DFT results

We ran r²SCAN+U on Ba4FeTaO8 (Cmmm) and found that its electron band mass is 2.70 m0.
When Li5TcN4 (Pmmn) is calculated with r2SCAN, the Tc-site Vzz is 4.24 ×10²¹ V/m², the η of the EFG at Tc is 0.42, the Tc quadrupolar coupling magnitude is 13.2 MHz and the Tc NQR frequency ν_NQR (highest line) is 2.17 MHz.
We ran r2SCAN on Ni2RhInB (P4/mmm) and found that its nearest-neighbour Ni–B distance is 1.96 angstrom, its nearest-neighbour Rh–B distance is 2.03 angstrom and its nearest-neighbour Rh–In distance is 2.77 angstrom.
We ran r²SCAN + SOC on trigonal KLiSO4 and found that its hole-band spin splitting is 0.00 meV and its spin splitting ΔCB is 0.00 meV.
We ran r²SCAN+rVV10 on KTl2BiCl6 (R3) and found that its K-site Vzz is 1.39 ×10²¹ V/m², its η of the EFG at K is 0.00, its K quadrupolar coupling magnitude is 2.03 MHz, its K NQR frequency ν_NQR (highest line) is 1.01 MHz, its Bi-site Vzz is 0.92 ×10²¹ V/m² and its η of the EFG at Bi is 0.00.
When MnFe2Ti3(PO4)6 (P1) is calculated with r²SCAN+U, the heat of formation is -2.61 eV atom⁻¹.
When Li2PbSnBr6 (R3) is calculated with r²SCAN+rVV10, the mean atoms-in-molecules (AIM) charge on Li is 0.91 e, the mean atoms-in-molecules (AIM) charge on Pb is 1.22 e, the mean atoms-in-molecules (AIM) charge on Sn is 1.21 e and the mean atoms-in-molecules (AIM) charge on Br is -0.71 e.
We ran r2SCAN on SrBe6ON4 (C2/c) and found that its me* (13° from [101]) is 0.57 m0, its b-axis electron effective mass is 0.58 m0 and its electron m* at 32° relative to the c axis is 0.87 m0.
When the 119Sn Mössbauer spectrum of In2Sn (R-3m) is calculated with r2SCAN, the isomer shift at Sn nuclei (CaSnO3 or SnO2 standard) is 2.45 mm/s, the electric quadrupole splitting at the tin nucleus is 1.02 mm/s, the Sn-site Vzz is -12.3 ×10²¹ V/m² and the η of the EFG at Sn is 0.00.
We ran r2SCAN on Ti2Pd2Pt (Cmcm) and found that its ε1 at 633 nm is 13 and its Im(ε) at 633 nm is 20.
When Ba6Ge2NF (P21/c) is calculated with r²SCAN+rVV10, the first-order pressure coefficient of the electronic gap is -47.2 meV/GPa, the theoretical derivative of the band gap with respect to ln V is 1.65 eV, the theoretical direct-gap volume deformation potential aV is 1.94 eV and the bulk modulus of elasticity is 34.9 GPa.
We ran r²SCAN+U on Cu2NiO4 (I4_1/a) and found that its V/N is 9.6 A^3/atom.